A sheet of Fe3NiI4Br4 was studied in DFT-PBEsol (remark: doubtful: the cell and its end members may not have kept one structure), where its alloy formation energy referenced to the corresponding NiIBr and FeIBr sheets equals 3.850 meV atom⁻¹.